DFT results

Mg4HgSSe4 [R3m, no. 160] | HSE06 | lowest optical phonon at the zone centre (negative if imaginary): 25.05 cm⁻¹
Al4NAs2P [I-4, no. 82] | r2SCAN | lowest optical phonon at the zone centre (negative if imaginary): 133.5 cm⁻¹
Si6CSn2Ge3 [C2, no. 5], (001)-plane biaxial strain: +1.6% | PBEsol | lowest optical phonon at the zone centre (negative if imaginary): 69.95 cm⁻¹
α-SnS [Pnma], -1.5% biaxial strain in the (001) plane | r2SCAN | lowest optical phonon at the zone centre (negative if imaginary): 40.29 cm⁻¹
As4Se3Te3 [Cm, no. 8] | PET-OMat-S+D3(BJ) (machine-learned potential) | lowest optical phonon at the zone centre (negative if imaginary): 36.74 cm⁻¹
Hf2SnS2Se4 [P3m1], +3% biaxial strain in the (0001) plane | PET-OMAD-S+D3(BJ) (machine-learned potential) | lowest optical phonon at the zone centre (negative if imaginary): 24.74 cm⁻¹
YRu2GeSi [I4mm, no. 107], +3% biaxial strain parallel to (001), zero out-of-plane strain | PBEsol | lowest optical phonon at the zone centre (negative if imaginary): 113.0 cm⁻¹
BaMg2As2O8 [R-3, no. 148], pressurized to 6 GPa | r²SCAN+D4 | lowest optical phonon at the zone centre (negative if imaginary): 113.3 cm⁻¹ | mean electronic relative permittivity: 3.132 | long-wavelength refractive index (mean over directions): 1.770 | birefringence (extraordinary less ordinary index): -0.020
LaOBr [P4/nmm], at 1 GPa | LDA+SOC | lowest optical phonon at the zone centre (negative if imaginary): 103.1 cm⁻¹
CrPt [P4/mmm, no. 123] | PBEsol (remark: not the ground state) | lowest optical phonon at the zone centre (negative if imaginary): 174.5 cm⁻¹
Ti6AlSn [P4/mmm, no. 123] | PBEsol | lowest optical phonon at the zone centre (negative if imaginary): 119.2 cm⁻¹
θ-Al2O3, uniaxially strained by +2.4% along [100] | r2SCAN | lowest optical phonon at the zone centre (negative if imaginary): 189.3 cm⁻¹ | mean lattice thermal conductivity at 300 K: 38.43 W/(m K) | mean lattice thermal conductivity at 300 K with a single isotope of each element: 38.50 W/(m K) [measured: unstrained Al2O3 (alumina): thermal conductivity = 36 W/(m K) (ceramic, 300 K)]